Calculated properties

ferroelectric orthorhombic hafnium oxide, F–F defect pair (F_O–F_O), charge +1, spin 1/2, on the O site with 3 Hf at a mean 2.10 Å and the O site with 3 Hf at a mean 2.10 Å, about C1 symmetry, nucleus: Hf with 7 O at 2.04 to 2.27 Å, 5.8 Å from the atom with the most spin by r²SCAN on HSE06 geometries (remark: this charge is never the stable one; the electron may be partly the host's own) => net spin on the atom (in its Voronoi cell) 0.004 electrons
plasma-free ALD of W onto W(110) from (η5-C5H5)2WH2 and (CH3)3CNH2, dosed in that order, doses: 10 Pa for 2 s then 100 Pa for 10 s, with 5 s purges by a mean-field microkinetic model on rev-vdW-DF2 (worse than guessing on published processes) (remark: this model missed its lab check; the precursor already loosens a ligand as it lands; the model has no sink for the precursor's carbon, so any that stays limits growth; no growth of W, with solid C favoured; that may be false, as this functional puts deposition too far uphill) => net W growth per cycle (100 °C) 0.00 atoms/nm², net W growth per cycle (200 °C) 0.00 atoms/nm², net W growth per cycle (300 °C) 0.00 atoms/nm², net W growth per cycle (400 °C) 0.00 atoms/nm²
zinc-blende SiGe (space group F-43m), Mn on Si's site, an ordered alloy, charge +1, spin 1, about Td symmetry, nucleus: Mn with 4 Ge at 2.51 Å, part of the defect and with the most spin by r²SCAN on HSE06 geometries (remark: not checked against measurements; may be spin-contaminated) => quadrupole coupling eQVzz/h of ⁵⁵Mn 0.00 MHz
initially bare GaAs(110), after adsorbing 0.7 O per nm², 1.35 nm² cell by r²SCAN+rVV10 (remark: a rebuilt layer, which a real surface needn't reach; this method missed its lab check on level shifts) => shift of the vacuum level from the unmodified surface (against the potential deep in the slab) -0.03 eV